{"compound": "decomposition of surface-bound CO2 to surface-bound CO and oxygen adatom on Ni(111)", "method": "r²SCAN+rVV10//rev-vdW-DF2", "remark": "the same calculation in rev-vdW-DF2 missed its lab check", "energy barrier for the surface reaction from the adsorbed initial state [eV]": 0.30, "ETS − E(gas-phase reactant) [eV]": 0.08}
{"compound": "iridium", "space_group": "Fm-3m", "system": "substitutional argon dopant (Ar_Ir)", "method": "r²SCAN", "point-defect relaxation volume from a 216-site supercell calculation [Å³]": 6.4, "d_min(defect–Ir) [Å]": 2.80, "Q_Bader(Ar), defect atom [e]": -0.08}